DFT results

corundum (Al₂O₃), Si_Al-La_Al pair, charge -1, atom: Al with 6 O at 2.00 to 2.04 Å and 1 Si at 2.30 Å, 2.3 Å from the defect | HSE06 ΔSCF on r²SCAN geometries (remark: such values missed their lab check, which had only other elements) | ΔBE(Al 2p) vs. defect-free bulk: -0.88 eV